the reaction C2H5* → CH3* + CH2* on Ir(111) | r2SCAN+rVV10//rev-vdW-DF2 (remark: not checked against measurements) | reaction energy for separately adsorbed reactants and products 0.05 eV